First-principles data

PBEsol run on antimony diffusion along the Σ5 (310)[001] symmetric tilt grain boundary in fcc copper (remark: the same calculation in r2SCAN missed its lab check) finished: energy of substitutional Sb relative to the lowest-energy Sb configuration there = 0.00 eV, energy of the Sb_Cu–v_Cu pair above the most favourable Sb configuration there = 0.29 eV, energy penalty for Sb as an interstitial or interstitialcy relative to its most stable state there = 0.28 eV